crystal; system; functional; remark; ¹⁷O C_Q [MHz]
glassy InGaZnO4; "O atom (bonded to 2 In and 1 Ga; to 2 In, 1 Ga and 1 Zn without the defect; 2.74 Å from the defect) at an O vacancy holding one H (charge +1; as H on metal; the missing O was bonded to 2 In and 2 Zn; nearest metals Zn at 1.9 Å, In at 2.0 Å, In at 2.4 Å, Zn at 2.5 Å and Zn at 3.8 Å)"; HSE06 on r²SCAN geometries; "such values missed their lab check; a learned potential made the glass"; 5.25